Computed values

Formula; Space group; System; Method; Remark; E_surf [J/m2]
LiScS₂ (lithium scandium sulfide); P6̄m2; (112̄0)-oriented surface, 4.3-Å-thick slab; DFT (PBEsol); -; 0.42
AuAg₂ intermetallic; P3̄m1; (0001)-oriented surface, 14.5-Å-thick slab; DFT (PBEsol); doubtful: it includes the strain energy of another functional's geometry; 1.07
gamma′-Cu₃Al(100) surface; -; 4.2-Å-thick slab; EAM (force field); -; 1.21
NbW₂Si₆ (niobium tungsten silicide); Fmmm; (001)-oriented surface, 6.8-Å-thick slab; DFT (PBE); doubtful: it includes the strain energy of another functional's geometry; 2.30
MnP-type PtGe; Pnma; (001) surface, 9.3 Å film; DFT (PBEsol); doubtful: it includes the strain energy of another functional's geometry; 1.39
R-Nb2O5; C2/m; (100) surface, 6.5 Å film; MACE-MPA-0+D3(BJ) (machine-learned potential); -; 0.93
In₃AlGa₂P₃As₃(010) surface; Cm; 12.2-Å-thick slab; r2SCAN+D3(BJ); doubtful: it includes the strain energy of another functional's geometry; 0.70
Li₂BaSi (lithium barium silicide); Pmmn; (100)-oriented surface, 4.7-Å-thick slab; DFT (PBE); -; 0.48
FePd intermetallic; P6̄m2; (112̄0)-oriented surface, 5.4-Å-thick slab; MEAM (force field); -; 2.03
ordered In₀.₅Ga₀.₅P(112̄0) surface; R3̄m; 5.6-Å-thick slab; DFT (PBEsol); -; 0.86
wurtzite CdTe; P63mc; (10-10) surface, 12.1 Å film; PET-OMAD-S (machine-learned potential); -; 0.23
rhombohedral Sb(0001) surface; R3̄m; 7.4-Å-thick slab; DFT-LDA; doubtful: it includes the strain energy of another functional's geometry; 0.35
Al₂Cu intermetallic; C2/m; (100)-oriented surface, 15.9-Å-thick slab; EAM (force field); -; 1.38
LaLuN₂ (lanthanum lutetium nitride); P4/mmm; (110)-oriented surface, 12.4-Å-thick slab; DFT (PBE); doubtful: it includes the strain energy of another functional's geometry; 0.34
TiGeSi(100) surface; Fdd2; 4.9-Å-thick slab; DFT (PBEsol); -; 1.41
HgMg3S2Te2; P3m1; (11-20) surface, 8.6 Å film; PET-OMat-S+D3(BJ) (machine-learned potential); -; 0.38